Computed values

[GGA-PBEsol] Ge3P4 (Fd-3m) (remark: doubtful: it includes the strain energy of another functional's geometry): heat of formation = 0.2 eV/atom
[PET-OMat-S+D3(BJ) (machine-learned potential)] TiSiC₂ (P6₃mc): minimum optical phonon frequency ω_min at the Γ point (imaginary modes negative) = 95.48 cm^-1
[GGA-PBE] AuZr₂ (I4/mmm), cell parameters taken from CuZr₂: average Fermi velocity = 4.599 10⁵ m/s
[DFT-LDA] HfC (Fm-3m), on the lattice of NbC: mean nearest-neighbor separation = 2.208 Å, mean Hf-site bond distance (CN = 6) = 2.208 Å